Computed values

formula & space group & theory & bulk modulus B [GPa] \\
\hline
sodium niobium telluride NaNbTe₂ & No. 166 & r2SCAN & 36 \\
Na3FeSc2Ir2O9 & P63/mmc & r2SCAN & 137 \\
Ir2MnSn & I4/mmm & r2SCAN & 218 \\
monoclinic Fe$_3$OF$_7$ & No. 10 & r2SCAN+U & 113 \\